First-principles data

formula & symmetry & case & functional & remark & result \\
\hline
NaLiMnI3Br & P1, triclinic & - & GGA-PBEsol & - & magnetic moment per atom 0.71 μB/atom \\
2H-tantalum(IV) sulfide & - & carbon at the sulfur position, 1 of 16 replaced & DFT-LDA & - & DOS near E_F (about ±0.4 eV) 0.467 states/eV per atom \\
MgAu6Zn5 (0 0 1) surface & Immm, orthorhombic & 13.1 Å slab & SevenNet-l3i5 (machine-learned potential) & - & surface energy 0.67 J/m² \\
post-perovskite magnesium metagermanate & - & phosphorus at the magnesium position, 1 of 6 replaced & HSE & - & calculated HOMO-LUMO gap 1.223 eV; total spin moment per cell 1 μB; largest atomic spin magnetic moment 0.367 μB \\
La6AgGa & C2/m, monoclinic & platinum at the silver position, 1 of 4 replaced & GGA-PBEsol & - & lattice parameter a 7.474 Å; lattice constant b 7.512 Å; cell parameter along the c axis 9.230 Å; mean distance between the dopant and its 8 nearest neighbours 3.087 Å; ΔV_atom/V_atom -0.719 % \\
Zn2NH & Fddd, orthorhombic & - & GGA-PBEsol & doubtful: it relaxed to a cell whose proportions differ from the given one's by over 8% & mean atomic volume 10.1 Å³/atom \\
RuCoNi2 (10-10) surface & R-3m, rhombohedral & 6.6 Å slab & SevenNet-l3i5 (machine-learned potential) & - & surface energy 2.34 J/m² \\
Ti4GaC2S & P-6m2 & Ge substituting for Ga, 1 in 4 & r²SCAN+SOC & - & substitutional energy -0.32 eV \\
Zr3NbBi & C2/m, monoclinic & - & r²SCAN & - & calculated bandgap 0.00 eV \\
MgSnSb2 (1 1 0) surface & I-42d, tetragonal & 9.2 Å slab & SCAN & - & valence band maximum below the vacuum level 4.98 eV \\
orthorhombic copper metagermanate & - & palladium at the germanium position, 25% Pd-doped & r²SCAN+rVV10 & not the ground state; doubtful & total spin moment per cell 4 μB \\
Pd13Ag3 & Amm2, orthorhombic & neutral palladium vacancy (site 3 of 7), 32 atoms per supercell & r²SCAN & - & DOS near E_F (about ±0.4 eV) 1.315 states/eV per atom \\
TiTa2V3C3 & P3m1, trigonal & - & PET-MAD-S 1.6 (machine-learned potential) & - & formation energy from the elements -0.64 eV per atom \\
InGa3N4 & P3m1 & neutral N vacancy (site 8 of 8), 48-atom cell & r²SCAN & - & average displacement of first-nearest-neighbor atoms away from the defect site -0.056 Å; maximum atomic displacement in the host lattice 0.291 Å \\
K2NaAg3C6N6 & P-31m, trigonal & neutral native silver interstitial, 54 atoms per supercell & GGA-PBEsol & - & maximum atomic displacement in the host lattice 0.471 Å \\
In3Al2As4Sb (1 0 0) surface & Imm2, orthorhombic & 8.5 Å slab & HLE16 & - & valence band maximum below the vacuum level 6.14 eV \\
Pt4Ti3PdSi2Ge2 & I4mm & - & GGA-PBEsol & - & mean atomic volume 15.4 Å³/atom \\
Ti3V & - & (110) film, ~11 Å thick & GGA-PBEsol & - & lattice parameter a 4.246 Å; lattice constant b 5.486 Å; mean nearest-neighbour (NN) spacing 2.632 Å; geometric thickness (center to center of the outermost atoms) 9.344 Å \\
Fe7Co2 & P-3m1, trigonal & - & r²SCAN & - & DOS near E_F (about ±0.2 eV) 0.392 states/eV per atom; spin polarisation of the electronic states near the Fermi level -36.67 %; largest atomic spin magnetic moment 2.880 μB \\
Cr5MnRh6 (0 1 0) surface & Cmmm, orthorhombic & 5.6 Å slab & GGA-PBEsol & not the ground state; doubtful & surface energy 3.10 J/m² \\
BaHSI & P63mc, hexagonal & lanthanum at the barium position, 1 of 8 replaced & vdW-DF3-opt2 & - & calculated largest energy gap near the Fermi level 3.359 eV; calculated HOMO-LUMO gap 0.000 eV \\
MgCd2Hg2S5 & Imm2, orthorhombic & - & BEEF-vdW & - & effective mass of electrons 0.12 mₑ \\
La2CuSn6 (0 1 0) surface & Amm2, orthorhombic & 4.5 Å slab & r²SCAN & doubtful & DOS near E_F (about ±0.2 eV) 0.593 states/eV per atom \\
Ca2CrNbO6 & P21/c, monoclinic & - & r²SCAN+rVV10 & not the ground state & calculated largest energy gap near the Fermi level 1.794 eV; calculated HOMO-LUMO gap 1.794 eV \\
CaPtPdGa5 (0 1 0) surface & Imm2, orthorhombic & 11.0 Å slab & r²SCAN & - & workfunction 4.11 eV \\
wolframite-type magnesium molybdate & - & bismuth at the molybdenum position, 1 of 4 replaced & DFT-LDA & - & total spin moment per cell 0.999 μB; largest atomic spin magnetic moment 0.209 μB \\
CdHgZn2Te4 & I-4 & - & HSE & - & calculated bandgap 1.33 eV \\
LiLaRhSi2 & F222 & - & MACE-MPA-0 (machine-learned potential) & - & mean atomic volume 18.0 Å³/atom \\
312 MAX phase Zr3C2Sn & - & - & MS-PBEl & - & DOS near E_F (about ±0.4 eV) 0.264 states/eV per atom \\
MnFe3Ni2 & C2/m & - & MACE-MPA-0 (machine-learned potential) & - & B_0 152 GPa \\
RuRhCoAl (11-20) surface & P3m1, trigonal & 8.2 Å slab & r²SCAN & - & mean nearest-neighbour (NN) spacing 2.460 Å; film thickness measured between the outermost atomic centers 7.119 Å; minimum interatomic distance 2.364 Å \\
ordered AgTe0.5S1.5 & Cc, monoclinic & - & HISS+SOC & - & calculated bandgap 2.83 eV \\